Calculated properties

* Si(OSiH3)2F–OSiH3 + H3O⁺(aq) (Si–O acid hydrolysis, SiO2 cluster model), 3 further explicit waters, etchant at 1 mol/L, associative path: ωB97M-V/SMD//B3LYP-D4 (remark: this method missed its lab check; the change with temperature is unreliable; probably too high, as the hydronium must stay beside the bond) log10 of the reaction rate per bond in 1/s from the Eyring equation at 80 °C with 1 M etchant -2.5, log10 of the reaction rate per bond in 1/s from the Eyring equation at 160 °C with 1 M etchant -1.7
* W (space group Pm-3n), tantalum at a substitutional site (TaW), the lowest of the inequivalent sites: PBEsol on r2SCAN geometries (remark: not checked against measurements) solution energy of Ta relative to bulk Ta -0.25 eV
* fluorinated bixbyite Y2O3(111), with 3.1 F per nm², reaction Y(OCH3)* + F* + CH3OH(g) → Y(OCH3)2* + HF(g) at a top Y atom (originally bonded to 3 O and 3 F), 1.94 nm² cell: rev-vdW-DF2//r2SCAN+rVV10 (remark: not checked against measurements) ligand uptake energy (negative = exothermic) 0.52 eV
* CH3Br adsorbed on Si/Ti-terminated C54-TiSi2(131) (axes a < b < c): detailed balance with unit sticking on r2SCAN+rVV10//rev-vdW-DF2 (remark: the same calculation in rev-vdW-DF2 missed its lab check on binding energies) log10 k_des(200 °C) in s⁻¹ 4.6, log10 k_des(300 °C) in s⁻¹ 6.4, log10 k_des(400 °C) in s⁻¹ 7.6
* CO2 adsorbed on the Ir(211) surface precovered with 5.5 × 10^14 O atoms/cm², 1.09 nm² cell: rev-vdW-DF2 (remark: this method missed its lab check on clean surfaces; it binds differently on the clean surface) coverage-induced change in adsorption energy from the clean surface (positive if weaker) 0.37 eV
* clean surface of InGaZnO4 in the amorphous phase, O atom (bonded to C; one of 5 alike) of intact adsorbed dicobalt hexacarbonyl tert-butylacetylene, coverage 0.86 per nm²: HSE06 ΔSCF on r2SCAN+rVV10 geometries (remark: not checked against measurements; one small patch, and a learned potential made the glass; less sure, as electrons probably drifted into a level that the hole pulls down) core-level O 1s binding-energy shift (relative to O bonded to C in gaseous CCTBA) -0.07 eV
* MgO(111) hydroxylated with 13.1 bridging OH nm⁻², etch step *Mg + *OH + HF(g) → *Mg-F + H2O(g) (HF turning OH into H2O), 0.91 nm² cell: HSE06-D3(BJ)//r2SCAN+rVV10 (remark: not checked against measurements; the saddle may be that of another motion) activation energy from the adsorbed state 1.16 eV, E(TS) − E(separated reactants) 0.31 eV, backward activation energy E_a,b (adsorbed products as reference) 1.79 eV
* rhombohedral LaAlO3 (space group R-3c), Ce on Al's site: HSE06 (remark: not checked against measurements) zero-phonon line for hole capture in charge state 0 4.17 eV, d_FC (hole capture, initial charge state 0) 1.07 eV, ⟨ħω⟩ (h⁺ capture, initial q = 0) 90 meV, lower bound on the electron–phonon coupling strength (Huang–Rhys S) for hole capture at defect charge 0 11.9, classical hole capture barrier (q = 0) 2.26 eV, emission maximum assuming radiative hole capture by a center of charge 0 3.11 eV
* SiC (space group P6_3mc), interstitial Li atom at the Si-type core of the Frank partial of vacancy character, 4H polytype, Burgers vector 1/4[0001], line along ⟨11-20⟩, fault plane (0001), lowest core structure found, one defect per 12.3 Å of line: HSE06 on r2SCAN geometries (remark: not checked against measurements) ground-state charge of the core-segregated defect with E_F at the middle of the band gap 1 e, most stable charge state in the bulk with the Fermi level at mid-gap 1 e, charge transition level ε(+1/0) at the dislocation core, relative to the bulk VBM 2.23 eV
* α-cristobalite SiO2(101) with 4.9 single silanols per nm², reaction O-InMe2* + H2O2 → O-InMe(OMe)* + H2O (oxidant's insertion; following O-H* + InMe3 → O-InMe2* + CH4; the grafted In is bonded to one O and one OH of the surface), 1.63 nm² cell: transition-state theory on HSE06-D3(BJ)//r2SCAN+rVV10 with a ωB97M-V cluster correction (remark: not checked against measurements; a higher saddle may lie on the way; other bonds change too) log10 of the pseudo-first-order rate constant (s⁻¹) for reaction of a free site with the gas at 1 Torr and 100 °C -8.6, log10 of the pseudo-first-order rate constant (s⁻¹) for reaction of a free site with the gas at 1 Torr and 200 °C -6.5, log10 of the pseudo-first-order rate constant (s⁻¹) for reaction of a free site with the gas at 1 Torr and 300 °C -5.1, log10 of the pseudo-first-order rate constant (s⁻¹) for reaction of a free site with the gas at 1 Torr and 400 °C -4.0, log10(k_f/s⁻¹) at 100 °C starting from the adsorbed pre-reaction complex -7.2, log10(k_f/s⁻¹) at 200 °C starting from the adsorbed pre-reaction complex -2.8
* BBr3 + CH3CH(CH3)OH → BBr2OCH(CH3)2 + HBr (gas-phase protonolysis): PW6B95-D3(BJ)//ωB97X-D3(BJ) ΔH_rxn at 298 K -83.2 kJ/mol
* β-Ga2O3, gallium–sulfur complex (Ga_i–S_O), charge +3, on the Ga site with 4 O at 1.84 to 1.87 Å and the O site with 3 Ga at 1.84 to 1.94 Å, atom: S with 4 Ga at 2.22 to 2.59 Å and 4 O at 2.85 to 2.87 Å, part of the defect: r2SCAN ΔSCF (remark: such values missed their lab check, which had only other elements) S 2p core-level binding energy shift relative to substitutional S on the O site in charge state 0 1.01 eV, initial-state component of the S 2p XPS chemical shift, referenced to sulfur substituting for oxygen in the 0 charge state 1.08 eV, final-state contribution to the S 2p core-level shift relative to S on the O site in charge state 0 -0.07 eV
* clean (010)-oriented NiSi surface (Pnma convention, b shorter than a and c), intact adsorbed AlMeCl2, coverage 0.89 per nm²: r2SCAN on r2SCAN+rVV10 geometries (remark: the thin slab distorts; the surface is metastable, as it has a lower form; at best metastable, as a reacted form is lower) Φ_(surface+adsorbate) 4.71 eV
* diffusion of the interstitial C along the (101)[010] symmetric tilt grain boundary in θ-CuAl2: RPBE (remark: not checked against measurements; a lower structure of the clean boundary exists) E_segr vs the same defect in bulk CuAl2 (<0 = bound) -0.61 eV
* BN (space group F-43m), Be on B's site next to a vacancy of N, charge -1, spin 1/2, about Cs symmetry, nucleus: N with 4 B at 1.54 to 1.56 Å, 1.54 Å from the atom with the most spin, mean of 2 alike: HSE06 smallest-magnitude principal value of the ¹⁴N hyperfine tensor 3.05 MHz, principal component of A(¹⁴N) with the second-largest magnitude 3.18 MHz, largest-magnitude principal value of the ¹⁴N hyperfine tensor 7.11 MHz, core contribution to A_iso(¹⁴N) -0.43 MHz
* amorphous In-Ga-O with In:Ga = 1:2, O atom (bonded to 1 In and 2 Ga; 2.75 Å from the defect) at an O vacancy holding one H (charge +1; as H on metal; the missing O was bonded to 3 Ga; nearest metals Ga at 1.9 Å, Ga at 2.3 Å, Ga at 2.7 Å, Ga at 2.9 Å and Ga at 2.9 Å): r2SCAN (remark: such values missed their lab check; a learned potential made the glass) ¹⁷O QCC (C_Q) 5.32 MHz, EFG asymmetry parameter η 0.41